Simulation summary

crystal & case & method & remark & result \\
\hline
unsupported (010) nanosheet comprising 6 cationic layers of antipolar Pbca-HfO2 & indexed to lattice parameters 10.0, 5.2 and 5.0 Å, clean slab with relaxed in-plane lattice vectors, areas of the bulk-truncated slab & one-shot HSE06 on r2SCAN+rVV10 orbitals and geometries & this method missed its lab check; the k-mesh can miss a band edge & ionization energy (IE) from the bulk VBM to the mean vacuum level of the two faces 10.07 eV \\
isolated slab with 8 metal-atom layers built from bulk non-polar Pbcn Hf0.5Zr0.5O2 in the (010) orientation & 4.9 x 5.7 x 5.2 Å reference cell for hkl, interleaved Hf and Zr planes, uncovered surfaces & r2SCAN+rVV10 & not checked against measurements; the k-mesh can miss a band edge & surface ionization potential on the side where the vacuum level lies higher 7.25 eV; ionization energy (IE) on the side with the lower vacuum energy 6.77 eV; electron affinity referenced to the higher of the slab's two vacuum levels 3.55 eV; electron affinity χ at the face with the lower vacuum level 3.07 eV; calculated E_g (counting any surface states) 3.70 eV \\
vacuum-separated ZrO2 (111) slab containing 5 cation planes and constructed from the non-centrosymmetric orthorhombic structure (space group Pca2_1) & polar axis c, with 1 × (O²⁻ added on the positive face and O²⁻ taken off on the negative face) per 46 Å² cell & one-shot HSE06 on r2SCAN+rVV10 orbitals and geometries & this method missed its lab check; the k-mesh can miss a band edge & bulk-referenced ionization potential of the positively polarized surface 7.06 eV; depth of the bulk valence band maximum below the vacuum level of the negative polar face 6.87 eV \\